First-principles data

| Crystal | Space group | Functional | Elastic constant C33 [GPa] | Elastic constant C44 [GPa] | Poisson's ratio (Hill) | Aggregate compressional wave velocity V_P [km/s] | Transverse acoustic velocity v_T in polycrystalline form [km/s] | Debye temperature from elastic wave velocities [K] |
|---|---|---|---|---|---|---|---|---|
| BaMgO2 | P4/mmm | HISS | 188.9 | 57.44 | 0.271 | 5.954 | 3.338 | 435.2 |